Calculated properties

ZrTi3C4 in Pm-3m by WC (remark: doubtful: it includes the strain energy of another functional's geometry) → energy of mixing from ZrC and TiC in the Fm-3m structure 81.13 meV/atom